Computed values

1. Cu9Ta8O24 [C2/m, no. 12]: r2SCAN (remark: the magnetic order is undecided) magnetic moment 0.02 μB per atom
2. tin disulfide [P-3, no. 147]: r2SCAN+rVV10 magnetic moment 0.00 μB per atom
3. NaTaO2(SO4) [I4/mcm, no. 140]: r2SCAN magnetic moment 0.00 μB per atom
4. ScAs5O14 [P2_1, no. 4]: r2SCAN magnetic moment 0.00 μB per atom
5. Cu6PtO8 [P2/m, no. 10]: HSE06 (remark: the magnetic order is undecided) magnetic moment 0.10 μB per atom
6. SrY2ZrN4 [Cmmm]: r2SCAN magnetic moment 0.00 μB per atom
7. Li3TlF6 [P2_1/c, no. 14]: r2SCAN+rVV10 magnetic moment 0.00 μB per atom
8. Rb2Ni9In7 [P-3m1, no. 164]: r2SCAN+rVV10 (remark: the magnetic order is undecided) magnetic moment 0.14 μB per atom